First-principles data

| formula | space group | theory | result |
|---|---|---|---|
| CaIr2Ge2 | I4/mmm | r2SCAN meta-GGA | mean on site force constant (Ca) 65 N/m; mean on site force constant (Ir) 230 N/m; mean on site force constant (Ge) 206 N/m |
| orthorhombic ZnMnCrS4 | #74 | r2SCAN meta-GGA | mean on site force constant (Zn) 96 N/m; mean on site force constant (Mn) 140 N/m; mean on site force constant (Cr) 191 N/m; mean on site force constant (S) 133 N/m |
| YCuW2O8 | P2/c | r2SCAN meta-GGA | mean on site force constant (Y) 195 N/m; mean on site force constant (Cu) 60 N/m; mean on site force constant (W) 748 N/m; mean on site force constant (O) 246 N/m |
| Na3Ag3W2O6F6 | R-3 | r2SCAN meta-GGA | mean on site force constant (Na) 47 N/m; mean on site force constant (Ag) 55 N/m; mean on site force constant (W) 856 N/m; mean on site force constant (O) 253 N/m; mean on site force constant (F) 112 N/m |
| cubic LiZrNiGa | #216 | r2SCAN meta-GGA | mean on site force constant (Li) 75 N/m; mean on site force constant (Zr) 199 N/m; mean on site force constant (Ni) 118 N/m; mean on site force constant (Ga) 122 N/m |
| orthorhombic nickel digermanide | #64 | r2SCAN meta-GGA | mean on site force constant (Ni) 111 N/m; mean on site force constant (Ge) 112 N/m |
| tetragonal BaMn2Bi2 | #139 | r2SCAN+rVV10 | mean on site force constant (Ba) 37 N/m; mean on site force constant (Mn) 75 N/m; mean on site force constant (Bi) 94 N/m |
| orthorhombic BaGd2Te4 | #62 | r2SCAN+rVV10 | mean on site force constant (Ba) 53 N/m; mean on site force constant (Gd) 98 N/m; mean on site force constant (Te) 76 N/m |
| tetragonal BaLa2PdO5 | #127 | r2SCAN meta-GGA | mean on site force constant (Ba) 66 N/m; mean on site force constant (La) 197 N/m; mean on site force constant (Pd) 373 N/m; mean on site force constant (O) 141 N/m |
| hexagonal tungsten(IV) selenide | #186 | r2SCAN+rVV10 | mean on site force constant (W) 374 N/m; mean on site force constant (Se) 205 N/m |
| orthorhombic Ti4GaC2 | #63 | r2SCAN meta-GGA | mean on site force constant (Ti) 223 N/m; mean on site force constant (Ga) 151 N/m; mean on site force constant (C) 222 N/m |
| rhombohedral BaGa2As2O7 | #155 | r2SCAN meta-GGA | mean on site force constant (Ba) 75 N/m; mean on site force constant (Ga) 393 N/m; mean on site force constant (As) 415 N/m; mean on site force constant (O) 244 N/m |
| Nb10Si6C | P-31m | r2SCAN meta-GGA | mean on site force constant (Nb) 236 N/m; mean on site force constant (Si) 191 N/m; mean on site force constant (C) 215 N/m |
| delta-Pd2Al3 | #164 | r2SCAN meta-GGA | mean on site force constant (Pd) 148 N/m; mean on site force constant (Al) 114 N/m |
| C2H6MnO6P2 | P-1 | r2SCAN+rVV10 | mean on site force constant (Mn) 137 N/m; mean on site force constant (H) 216 N/m; mean on site force constant (C) 745 N/m; mean on site force constant (P) 966 N/m; mean on site force constant (O) 380 N/m |
| rhombohedral RbBS2 | #167 | r2SCAN+rVV10 | mean on site force constant (Rb) 32 N/m; mean on site force constant (B) 314 N/m; mean on site force constant (S) 197 N/m |
| monoclinic potassium hexafluoroyttrate | #14 | r2SCAN meta-GGA | mean on site force constant (K) 46 N/m; mean on site force constant (Y) 303 N/m; mean on site force constant (F) 75 N/m |
| hexagonal CsAs4O6I | #191 | r2SCAN+rVV10 | mean on site force constant (Cs) 35 N/m; mean on site force constant (As) 357 N/m; mean on site force constant (O) 228 N/m; mean on site force constant (I) 34 N/m |
| tetragonal BaHfN2 | #129 | r2SCAN meta-GGA | mean on site force constant (Ba) 78 N/m; mean on site force constant (Hf) 407 N/m; mean on site force constant (N) 187 N/m |
| monoclinic Mn2PtSe6 | #12 | r2SCAN+rVV10 | mean on site force constant (Mn) 171 N/m; mean on site force constant (Pt) 289 N/m; mean on site force constant (Se) 125 N/m |
| hexagonal Ti5Ge3O | #193 | r2SCAN meta-GGA | mean on site force constant (Ti) 177 N/m; mean on site force constant (Ge) 183 N/m; mean on site force constant (O) 129 N/m |
| rhombohedral Er2Rh3Si | #166 | r2SCAN meta-GGA | mean on site force constant (Er) 109 N/m; mean on site force constant (Rh) 153 N/m; mean on site force constant (Si) 128 N/m |
| layered antiperovskite Li7O2Br3 | I4/mmm | r2SCAN meta-GGA | mean on site force constant (Li) 50 N/m; mean on site force constant (O) 138 N/m; mean on site force constant (Br) 50 N/m |
| orthorhombic Li5ReN4 | #59 | r2SCAN meta-GGA | mean on site force constant (Li) 72 N/m; mean on site force constant (Re) 982 N/m; mean on site force constant (N) 282 N/m |
| perovskite lanthanum tungsten nitride | - | r2SCAN meta-GGA | mean on site force constant (La) 142 N/m; mean on site force constant (W) 501 N/m; mean on site force constant (N) 239 N/m |
| TcH3C2O2Cl2 | P-1 | r2SCAN+rVV10 | mean on site force constant (Tc) 421 N/m; mean on site force constant (H) 225 N/m; mean on site force constant (C) 841 N/m; mean on site force constant (O) 429 N/m; mean on site force constant (Cl) 94 N/m |
| cubic AgTeF6 | #225 | r2SCAN meta-GGA | mean on site force constant (Ag) 100 N/m; mean on site force constant (Te) 513 N/m; mean on site force constant (F) 70 N/m |
| rhombohedral CaZrN2 | #166 | r2SCAN meta-GGA | mean on site force constant (Ca) 154 N/m; mean on site force constant (Zr) 262 N/m; mean on site force constant (N) 174 N/m |
| cubic Hg3CdTe4 | #215 | r2SCAN+rVV10 | mean on site force constant (Hg) 61 N/m; mean on site force constant (Cd) 75 N/m; mean on site force constant (Te) 103 N/m |
| tetragonal copper iron diselenide | #111 | r2SCAN meta-GGA | mean on site force constant (Cu) 68 N/m; mean on site force constant (Fe) 144 N/m; mean on site force constant (Se) 125 N/m |
| triclinic NdVO3 | #2 | r2SCAN+U | mean on site force constant (Nd) 199 N/m; mean on site force constant (V) 326 N/m; mean on site force constant (O) 182 N/m |
| In3AsSe3 | Cm | r2SCAN+rVV10 | mean on site force constant (In) 138 N/m; mean on site force constant (As) 163 N/m; mean on site force constant (Se) 108 N/m |